Calculated properties

Calculations on V8MoCr2 [C2/m] with DFT (r2SCAN) yield a V-3d N(EF) per eV per V atom of 1.25, a Mo-4d N(EF) per eV per Mo atom of 0.46 and a Cr-3d N(EF) per eV per Cr atom of 0.74.